According to r2SCAN meta-GGA, SnGeTeS in P63mc has a formation energy of -0.24 eV per atom.
According to r2SCAN meta-GGA, pyrite-type PbO2 has a formation energy of -0.93 eV per atom. In the lab, PbO2 (plattnerite, P42/mnm) shows a formation enthalpy of -277.4 kJ/mol (298.15 K).
At the rev-vdW-DF2 level, HfZrSe4 in P2/m shows a formation energy of -1.35 eV per atom.
At the r2SCAN meta-GGA level, Al in Pm shows a formation energy of 0.07 eV per atom.